Crystal, Space group, Functional, Remark, Energy of mixing from HfN and NbN in the Fm-3m structure [meV/atom]
Hf3NbN4, Pm-3m, SevenNet-l3i5 (machine-learned potential), doubtful: the cell and its end members may not have kept one structure, -21.80